Q: What does r2SCAN+D3(BJ) give for Bi substituting for Pt in Sr2TiPtO6 (I4/m) (1 in 4)?
A: The theoretical widest gap near the Fermi level is 0.437 eV and the theoretical gap between filled and empty levels is 0.000 eV.

Q: What does r2SCAN+SOC give for the (001) surface of Ti3W (Cmcm) (4.4 Å film)?
A: The surface energy is 2.07 J/m2.

Task: estimate the PBEsol result for a Sc3CoIn(10-10) slab (P63/mmc) (5.9 Å film).
Answer: surface energy 1.13 J/m2

Task: estimate the r2SCAN result for Zn2Sn2As2PSb (P1).
Answer: theoretical band gap 0.31 eV

Q: What does PBEsol+SOC give for a LaRuFeP2(100) slab (I-4m2) (3.9 Å film) (remark: doubtful)?
A: The density of states within about 0.2 eV of the Fermi level is 0.811 states/eV per atom.

Q: What does sX-LDA give for the (100) surface of IrAl3 (Pnma) (10.6 Å film)?
A: The work function is 5.03 eV.

Q: What does r2SCAN give for a rhenium atom occupying a titanium lattice site (ReTi) in L21 TiCo2Al (1 in 8)?
A: The density of states within about 0.4 eV of the Fermi level is 0.328 states/eV per atom, the spin polarisation near the Fermi level is 81.53 %, the net spin moment of the cell is 11 μB and the largest spin moment on one atom is 1.080 μB.

Q: What does HSE03 give for a CsVCl6(010) slab (C2/m) (13.8 Å film)?
A: The electron affinity is 6.08 eV.

Q: What does r2SCAN+rVV10 give for an arsenic atom occupying a sulfur lattice site (AsS) (site 1 of 3) in La3CrAlS7 (P63) (1 in 14)?
A: The theoretical widest gap near the Fermi level is 0.786 eV and the theoretical gap between filled and empty levels is 0.000 eV.

Task: estimate the r2SCAN result for the neutral germanium vacancy (VGe) in Hg2SnGeAs4 (I-4) (32-atom cell, from the pure elements).
Answer: formation energy 1.84 eV

Q: What does rVV10 give for a sheet of ZrSnS3Se (Cm) (2 layers) (remark: doubtful: the smearing may have much effect on the result)?
A: The electron affinity is 6.29 eV.

Task: estimate the r2SCAN result for a neutral Pt vacancy (site 4 of 4) in NbPt9Zn2 (P4/mmm) (24-atom cell, from the pure elements).
Answer: formation energy 1.68 eV